[transition-state theory on r2SCAN+rVV10] a-HfO2 with a surface OH coverage of 6.7 per nm², HfCl4 adsorbed on a full inhibitor layer of methanethiol (bound by MeSH + OH* → CH3S* + H2O; 3.3 per nm²), 1.19 nm² periodic slab, gas held at 10 Pa (remark: not checked against measurements; one patch of a glass that a learned potential made; with estimated vibrations): base-10 logarithm of the equilibrium fractional coverage of the intact adsorbate at 250 °C, without reactions = -0.1
[RPBE//r2SCAN+rVV10] pristine W(110), reaction Y(MeCp)3 → C18H20Y* + H* (by C-H scission; Y(MeCp)3 = tris(methylcyclopentadienyl)yttrium), 1.13 nm² of surface per supercell (remark: r2SCAN+rVV10 missed its lab check on barriers; crowded by its periodic images; the adsorbed molecule has a nearly broken bond): transition-state energy relative to the adsorbed state = 0.17 eV
[transition-state theory on rev-vdW-DF2//r2SCAN+rVV10] clean TiN(100) surface, bis(ethylcyclopentadienyl)ruthenium adsorbed on a full inhibitor layer of CF3C2H4SH (bound by CF3C2H4SH → C3H4SF3* + ½ H2; 5.6 per nm²), less one molecule per cell,, 1.78 nm² periodic slab, gas held at 10 Pa (remark: not checked against measurements; with estimated vibrations): base-10 logarithm of the equilibrium fractional coverage of the intact adsorbate at 250 °C, without reactions = -9.3
[transition-state theory on ωB97M-V//r2SCAN+rVV10] a-SiO2 with a surface OH coverage of 4.1 per nm², reaction O-H* + CoCp(CO)2 → O-Co(CO)2* + CpH (CoCp(CO)2 = dicarbonyl(cyclopentadienyl)cobalt) at a full inhibitor layer of acetic acid (bound by AcOH + OH* → C2H3O2* + H2O; 3.4 per nm²), 1.45 nm² periodic slab, gas held at 10 Pa (remark: not checked against measurements; from a constrained structure, not a true saddle; one patch of a glass that a learned potential made; the slab has a lower form; with estimated vibrations): lg(r_net / s⁻¹) per site, competing pathways excluded, T = 150 °C = -29.3, lg(r_net / s⁻¹) per site, competing pathways excluded, T = 250 °C = -23.8, lg(r_net / s⁻¹) per site, competing pathways excluded, T = 350 °C = -20.0
[optB88-vdW//r2SCAN+rVV10] bare Cu(110), reaction MoO2Cl2 → MoO2Cl* + Cl* at a full inhibitor layer of aniline (bound by aniline → C6H6N* + ½ H2; 3.7 per nm²), 1.08 nm² cell (remark: not checked against measurements; includes a rearrangement of the surface; the inhibitors move aside, over an unknown barrier): ΔE_rxn (separated reactants → adsorbed products) = -1.82 eV
[transition-state theory on r2SCAN+rVV10] 0.25 ML O(hcp)/Ru(0001) in the (2×2) phase, reaction [C6H5N]H* + Hf(NMe2)4 → [C6H5N]Hf(NMe2)3* + HNMe2 (Hf(NMe2)4 = tetrakis(dimethylamido)hafnium) at a full inhibitor layer of aniline (bound by aniline → C6H6N* + ½ H2; 4.0 per nm²), 1.76 nm² periodic slab, gas held at 10 Pa (remark: not checked against measurements; from a constrained structure, not a true saddle; with estimated vibrations): log10 A (s⁻¹), reaction from the adsorbed state, 250 °C = 9.7, lg(k/s⁻¹) for the reaction starting from the adsorbed state, 250 °C = -30.2